Simulation summary

Compound, Space group, System, Functional, Remark, Apparent carrier concentration from the magnitude of the mean Hall coefficient at 295 K [×10²² cm⁻³], Hall mobility μH at 295 K per nanometer of mean free path [cm²/(V s)]
LiCaGe2, Pnma, "r2SCAN structure, axes b < a < c", r²SCAN + spin-orbit coupling + Boltzmann transport with a constant mean free path, the same calculation in r2SCAN missed its lab check; so anisotropic that a polycrystal's value can lie far from the mean, 0.848, 2.50